| Compound | Symmetry | Case | Theory | Remark | Result |
|---|---|---|---|---|---|
| Mo | Im-3m | in biaxial tension in (110), equal strains in the plane, free along its normal | DFT (r2SCAN) | - | lowest phonon frequency (over a small supercell's wavevectors without the translations, negative if imaginary, at 8% biaxial strain) 2.47 THz |
| RuAl | Pm-3m | in biaxial tension in (111), equal strains in the plane, free along its normal | DFT (r2SCAN) | run without spin, though a magnetic state lies lower at the highest stress | lowest phonon frequency (over a small supercell's wavevectors without the translations, negative if imaginary, at 6% biaxial strain) 1.53 THz; lowest phonon frequency (over a small supercell's wavevectors without the translations, negative if imaginary, at 8% biaxial strain) 1.10 THz |
| HfN | Fm$\bar{3}$m | in tension along [100], other stresses relaxed | DFT (r2SCAN) | - | lowest phonon frequency (over a small supercell's wavevectors without the translations, negative if imaginary, at 5% tensile strain) 2.19 THz; lowest phonon frequency (over a small supercell's wavevectors without the translations, negative if imaginary, at 7.5% tensile strain) 1.42 THz |
| Cu | Fm$\bar{3}$m | under a constant hydrostatic pressure of 4 GPa, in shear on (111) along [11-2], other stresses relaxed, stress and strain counted from the hydrostatic state | DFT (r2SCAN) | - | lowest phonon frequency (over a small supercell's wavevectors without the translations, negative if imaginary, at 10.5% shear strain) 2.37 THz |
| Ta | Im-3m | under a constant hydrostatic tension of 2 GPa, in tension along [111], other stresses relaxed, stress and strain counted from the hydrostatic state | DFT (r2SCAN) | the structure may change to another form before the highest stress | lowest phonon frequency (over a small supercell's wavevectors without the translations, negative if imaginary, at 10% tensile strain) 0.54 THz; lowest phonon frequency (over a small supercell's wavevectors without the translations, negative if imaginary, at 17.5% tensile strain) 0.96 THz |
| NTi | Fm$\bar{3}$m | in compression along [100], other stresses relaxed | DFT (r2SCAN) | past the first instability in r2SCAN | lowest phonon frequency (over a small supercell's wavevectors without the translations, negative if imaginary, at 14% compressive strain) -3.09 THz; lowest phonon frequency (over a small supercell's wavevectors without the translations, negative if imaginary, at 16% compressive strain) -6.61 THz; lowest phonon frequency (over a small supercell's wavevectors without the translations, negative if imaginary, at 18% compressive strain) -12.31 THz; lowest phonon frequency (over a small supercell's wavevectors without the translations, negative if imaginary, at 28% compressive strain) -36.52 THz |
| Ir | Fm$\bar{3}$m | in uniaxial strain normal to (110), lateral lattice held | DFT (r2SCAN) | - | lowest phonon frequency (over a small supercell's wavevectors without the translations, negative if imaginary, at 6% tensile strain) 1.89 THz; lowest phonon frequency (over a small supercell's wavevectors without the translations, negative if imaginary, at 9% tensile strain) 0.43 THz |
| GaN | P63mc | wurtzite structure, in compression along [10-10], other stresses relaxed | DFT (r2SCAN) | - | lowest phonon frequency (over a small supercell's wavevectors without the translations, negative if imaginary, at 16% compressive strain) 2.61 THz |
| CoSi$_2$ | Fm$\bar{3}$m | fluorite-type structure, in biaxial tension in (100), equal strains in the plane, free along its normal | DFT (r2SCAN) | - | lowest phonon frequency (over a small supercell's wavevectors without the translations, negative if imaginary, at 12% biaxial strain) 1.93 THz |
| AlTi | P4/mmm | L10 structure, in tension along [001], other stresses relaxed | DFT (r2SCAN) | - | lowest phonon frequency (over a small supercell's wavevectors without the translations, negative if imaginary, at 12.5% tensile strain) 0.30 THz; lowest phonon frequency (over a small supercell's wavevectors without the translations, negative if imaginary, at 17.5% tensile strain) 2.31 THz |
| MoSi$_2$ | I4/mmm | C11b structure, in uniaxial strain normal to (100), lateral lattice held | DFT (r2SCAN) | - | lowest phonon frequency (over a small supercell's wavevectors without the translations, negative if imaginary, at 12% tensile strain) 3.07 THz; lowest phonon frequency (over a small supercell's wavevectors without the translations, negative if imaginary, at 15% tensile strain) 1.89 THz |
| Si3N4 | P63/m | β-Si3N4-type structure, in compression along [10-10], other stresses relaxed | DFT (r2SCAN) | - | lowest phonon frequency (over a small supercell's wavevectors without the translations, negative if imaginary, at 12% compressive strain) 4.07 THz |
| Ru | P6$_3$/mmc | in hydrostatic tension | DFT (r2SCAN) | - | lowest phonon frequency (over a small supercell's wavevectors without the translations, negative if imaginary, at 6% mean linear strain) 2.49 THz; lowest phonon frequency (over a small supercell's wavevectors without the translations, negative if imaginary, at 8% mean linear strain) 0.56 THz |
| Al$_3$Ta | I4/mmm | D022 structure, in shear on (010) along [100], other stresses relaxed | DFT (r2SCAN) | - | lowest phonon frequency (over a small supercell's wavevectors without the translations, negative if imaginary, at 21% shear strain) 2.40 THz |
| C | P6$_3$/mmc | graphitic structure, in tension along [2-1-10], other stresses relaxed | r2SCAN+rVV10 | - | lowest phonon frequency (over a small supercell's wavevectors without the translations, negative if imaginary, at 22.5% tensile strain) 1.50 THz |
| Al | Fm-3m | in compression along [100], other stresses relaxed | DFT (r2SCAN) | - | lowest phonon frequency (over a small supercell's wavevectors without the translations, negative if imaginary, at 10% compressive strain) 2.05 THz |
| AsB | F$\bar{4}$3m | in shear on (111) along [-1-12], other stresses relaxed | DFT (r2SCAN) | - | lowest phonon frequency (over a small supercell's wavevectors without the translations, negative if imaginary, at 24.5% shear strain) 3.80 THz |
| W | Im$\bar{3}$m | under a constant hydrostatic pressure of 4 GPa, in tension along [100], other stresses relaxed, stress and strain counted from the hydrostatic state | DFT (r2SCAN) | - | lowest phonon frequency (over a small supercell's wavevectors without the translations, negative if imaginary, at 12.5% tensile strain) 2.33 THz |
| AlNi | Pm$\bar{3}$m | in shear on (123) along [11-1], other stresses relaxed | DFT (r2SCAN) | - | lowest phonon frequency (over a small supercell's wavevectors without the translations, negative if imaginary, at 24.5% shear strain) 1.17 THz |
| Si$_2$W | I4/mmm | C11b structure, in hydrostatic tension | DFT (r2SCAN) | past the first instability in r2SCAN | lowest phonon frequency (over a small supercell's wavevectors without the translations, negative if imaginary, at 10% mean linear strain) -1.17 THz |
| LiO$_3$Ta | R3c | LiNbO3-type structure, in tension along [2-1-10], other stresses relaxed | DFT (r2SCAN) | - | lowest phonon frequency (over a small supercell's wavevectors without the translations, negative if imaginary, at 7.5% tensile strain) 2.82 THz |
| TaN | P-6m2 | WC-type structure, in compression along [10-10], other stresses relaxed | DFT (r2SCAN) | - | lowest phonon frequency (over a small supercell's wavevectors without the translations, negative if imaginary, at 16% compressive strain) 3.64 THz |
| Ga$_2$O$_3$ | C2/m | β-gallia-type structure, axes b < c < a, β = 104°, in biaxial tension in (010), equal strains in the plane, free along its normal | DFT (r2SCAN) | - | lowest phonon frequency (over a small supercell's wavevectors without the translations, negative if imaginary, at 4% biaxial strain) 3.17 THz; lowest phonon frequency (over a small supercell's wavevectors without the translations, negative if imaginary, at 6% biaxial strain) 3.00 THz |
| CeO$_2$ | Fm$\bar{3}$m | fluorite-type structure, in shear on (111) along [11-2], other stresses relaxed | DFT (r2SCAN) | past the first instability in r2SCAN | lowest phonon frequency (over a small supercell's wavevectors without the translations, negative if imaginary, at 21% shear strain) -2.06 THz; lowest phonon frequency (over a small supercell's wavevectors without the translations, negative if imaginary, at 24.5% shear strain) -2.99 THz; lowest phonon frequency (over a small supercell's wavevectors without the translations, negative if imaginary, at 28% shear strain) -3.73 THz |
| ZnO | P63mc | wurtzite structure, in tension along [0001], other stresses relaxed | DFT (r2SCAN) | - | lowest phonon frequency (over a small supercell's wavevectors without the translations, negative if imaginary, at 15% tensile strain) 2.15 THz |
| MgO | Fm$\bar{3}$m | in shear on (110) along [001], other stresses relaxed | DFT (r2SCAN) | past the first instability in r2SCAN | lowest phonon frequency (over a small supercell's wavevectors without the translations, negative if imaginary, at 31.5% shear strain) 1.77 THz |